[r2SCAN+rVV10] amorphous Hf₀.₃₆Sc₀.₃₆Ta₀.₂₈O₁.₉₆ (remark: a learned potential made the glass): density = 7.382 g/cm³, Young's modulus = 129 GPa, mean coordination of the cations = 6.16, mean bond length = 2.075 Å, formation energy = -3.54 eV/atom
[DFT (r2SCAN)] amorphous Ni₇₆Si₁₂W₁₂ (remark: a learned potential made the glass): density = 10.28 g/cm³, mean coordination = 12.2, mean bond length = 2.505 Å, formation energy = -0.0802 eV/atom
[r2SCAN+rVV10] amorphous Ge₁₆S₆₁Se₂₃ (remark: a learned potential made the glass): density = 2.873 g/cm³, Young's modulus = 11.0 GPa, mean coordination = 2.32, mean bond length = 2.218 Å, formation energy = -0.0772 eV/atom
[r2SCAN+rVV10] amorphous Al₀.₇₇Hf₀.₂₃O₁.₆₁₅ (remark: a learned potential made the glass): density = 5.025 g/cm³, Young's modulus = 153 GPa, mean coordination of the cations = 5.00, mean bond length = 1.899 Å, formation energy = -3.35 eV/atom
[r2SCAN+rVV10] amorphous La₀.₄₇Sc₀.₃Al₀.₂₃OxNy (N/(N+O) = 0.5) (remark: a learned potential made the glass): density = 5.152 g/cm³, Young's modulus = 94.6 GPa, mean coordination of the cations = 5.34, mean bond length = 2.295 Å, formation energy = -2.52 eV/atom
[r2SCAN+rVV10] amorphous Ge₂₃In₁₅Te₆₂ (remark: a learned potential made the glass): density = 5.581 g/cm³, Young's modulus = 24.9 GPa, mean coordination = 2.96, mean bond length = 2.764 Å, formation energy = -0.0878 eV/atom
[r2SCAN+rVV10] amorphous Zn56Sn44 oxide (remark: a learned potential made the glass): density = 6.145 g/cm³, Young's modulus = 110 GPa, mean coordination of the cations = 4.98, mean bond length = 2.031 Å, formation energy = -1.67 eV/atom
[r2SCAN+rVV10] amorphous Ge₁₄S₂₈Se₅₈ (remark: a learned potential made the glass): density = 3.621 g/cm³, Young's modulus = 11.7 GPa, mean coordination = 2.28, mean bond length = 2.299 Å, formation energy = -0.0425 eV/atom
[r2SCAN+rVV10] amorphous Ge₃₈Se₂₃Te₃₉ (remark: a learned potential made the glass): density = 5.048 g/cm³, Young's modulus = 21.4 GPa, mean coordination = 2.78, mean bond length = 2.569 Å, formation energy = -0.0325 eV/atom
[r2SCAN+rVV10] amorphous Hf₀.₉₅Al₀.₀₅OxNy (N/(N+O) = 0.14) (remark: a learned potential made the glass): density = 9.558 g/cm³, Young's modulus = 162 GPa, mean coordination of the cations = 6.24, mean bond length = 2.105 Å, formation energy = -3.41 eV/atom
[r2SCAN+rVV10] amorphous As₁₈Se₄₁Si₂₃Te₁₈ (remark: a learned potential made the glass): density = 3.969 g/cm³, Young's modulus = 15.4 GPa, mean coordination = 2.65, mean bond length = 2.406 Å, formation energy = -0.186 eV/atom
[r2SCAN+rVV10] amorphous In₀.₆₄Al₀.₂₄Zn₀.₁₂O₁.₄₄ (remark: a learned potential made the glass): density = 6.027 g/cm³, Young's modulus = 117 GPa, mean coordination of the cations = 5.20, mean bond length = 2.072 Å, formation energy = -2.10 eV/atom
[r2SCAN+rVV10] amorphous Ge₃₆S₇Se₅₇ (remark: a learned potential made the glass): density = 4.124 g/cm³, Young's modulus = 18.7 GPa, mean coordination = 2.70, mean bond length = 2.374 Å, formation energy = -0.206 eV/atom
[DFT (r2SCAN)] amorphous Co55Zr20P19B6 (remark: a learned potential made the glass): density = 7.369 g/cm³, mean coordination = 11.4, mean bond length = 2.597 Å, formation energy = -0.383 eV/atom
[r2SCAN+rVV10] amorphous In60W19Zn14Sn7 oxide (remark: a learned potential made the glass): density = 6.875 g/cm³, Young's modulus = 92.1 GPa, mean coordination of the cations = 5.50, mean bond length = 2.078 Å, formation energy = -1.89 eV/atom
[DFT (r2SCAN)] amorphous B₁₆Co₂₇Ni₅₇ (remark: a learned potential made the glass): density = 8.525 g/cm³, mean coordination = 12.2, mean bond length = 2.404 Å, formation energy = 0.0166 eV/atom
[r2SCAN+rVV10] amorphous Zn₀.₈In₀.₁Sn₀.₁O₁.₁₅ (remark: a learned potential made the glass): density = 5.852 g/cm³, Young's modulus = 102 GPa, mean coordination of the cations = 4.44, mean bond length = 2.016 Å, formation energy = -1.60 eV/atom
[r2SCAN+rVV10] amorphous La75Al25 oxide (remark: a learned potential made the glass): density = 5.690 g/cm³, Young's modulus = 81.2 GPa, mean coordination of the cations = 5.95, mean bond length = 2.349 Å, formation energy = -3.59 eV/atom
[DFT (r2SCAN)] amorphous Ni61Si33Ta6 (remark: a learned potential made the glass): density = 8.131 g/cm³, mean coordination = 11.9, mean bond length = 2.515 Å, formation energy = -0.418 eV/atom
[r2SCAN+rVV10] amorphous Sn8Se92 (remark: a learned potential made the glass): density = 4.375 g/cm³, Young's modulus = 13.5 GPa, mean coordination = 2.17, mean bond length = 2.425 Å, formation energy = 0.00371 eV/atom
[r2SCAN+rVV10] amorphous In₀.₆₃Ga₀.₂₇Zn₀.₁O₁.₄₅ (remark: a learned potential made the glass): density = 6.421 g/cm³, Young's modulus = 109 GPa, mean coordination of the cations = 5.19, mean bond length = 2.084 Å, formation energy = -1.83 eV/atom
[r2SCAN+rVV10] amorphous Ge₃₃Se₄₇Te₂₀ (remark: a learned potential made the glass): density = 4.578 g/cm³, Young's modulus = 17.9 GPa, mean coordination = 2.67, mean bond length = 2.461 Å, formation energy = -0.126 eV/atom
[r2SCAN+rVV10] amorphous Ta₀.₅₃Nb₀.₃₉Zr₀.₀₈O₂.₄₆ (remark: a learned potential made the glass): density = 5.941 g/cm³, Young's modulus = 86.7 GPa, mean coordination of the cations = 5.73, mean bond length = 1.976 Å, formation energy = -2.99 eV/atom
[r2SCAN+rVV10] amorphous Ge₆Sb₄₆Se₄₈ (remark: a learned potential made the glass): density = 5.265 g/cm³, Young's modulus = 20.4 GPa, mean coordination = 2.70, mean bond length = 2.672 Å, formation energy = -0.112 eV/atom
[r2SCAN+rVV10] amorphous Ga₀.₄₂Si₀.₂₉Zn₀.₂₉O₁.₅ (remark: a learned potential made the glass): density = 4.232 g/cm³, Young's modulus = 84.4 GPa, mean coordination of the cations = 4.27, mean bond length = 1.844 Å, formation energy = -2.21 eV/atom
[r2SCAN+rVV10] amorphous Si9Ge7Te62Se22 (remark: a learned potential made the glass): density = 5.013 g/cm³, Young's modulus = 18.1 GPa, mean coordination = 2.41, mean bond length = 2.597 Å, formation energy = -0.0395 eV/atom
[r2SCAN+rVV10] amorphous In₀.₆₂Zn₀.₂₄Si₀.₁₄O₁.₄₅ (remark: a learned potential made the glass): density = 5.993 g/cm³, Young's modulus = 107 GPa, mean coordination of the cations = 5.06, mean bond length = 2.069 Å, formation energy = -1.93 eV/atom
[r2SCAN+rVV10] amorphous Al₀.₆₉Ti₀.₃₁O₁.₆₅₅ (remark: a learned potential made the glass): density = 3.471 g/cm³, Young's modulus = 145 GPa, mean coordination of the cations = 4.95, mean bond length = 1.859 Å, formation energy = -3.25 eV/atom
[r2SCAN+rVV10] amorphous La₀.₅₇Ti₀.₂₇Hf₀.₁₁Ta₀.₀₅O₁.₇₄ (remark: a learned potential made the glass): density = 6.172 g/cm³, Young's modulus = 97.0 GPa, mean coordination of the cations = 6.53, mean bond length = 2.310 Å, formation energy = -3.64 eV/atom
[r2SCAN+rVV10] amorphous Zr₀.₈₆Hf₀.₁₄O₂ (remark: a learned potential made the glass): density = 6.056 g/cm³, Young's modulus = 142 GPa, mean coordination of the cations = 6.53, mean bond length = 2.129 Å, formation energy = -3.67 eV/atom
[r2SCAN+rVV10] amorphous Si₀.₉₃Zn₀.₀₇O₁.₉₃ (remark: a learned potential made the glass): density = 2.329 g/cm³, Young's modulus = 62.4 GPa, mean coordination of the cations = 3.93, mean bond length = 1.630 Å, formation energy = -2.90 eV/atom
[DFT (r2SCAN)] amorphous Si₃₈W₆₂ (remark: a learned potential made the glass): density = 13.83 g/cm³, mean coordination = 12.1, mean bond length = 2.773 Å, formation energy = 0.125 eV/atom